TiZrPbSrO6 (space group Pmm2) | DFT (PBEsol) | heat of formation: -2.9 eV/atom
ScIn2GaO6 (scandium indium gallium oxide) (space group R3) | DFT-LDA (remark: doubtful: it includes the strain energy of another functional's geometry) | heat of formation: -2.5 eV/atom